r²SCAN predicts that Mg4IrPdIn2 (P-6m2) has an energy of formation of -0.42 eV/atom.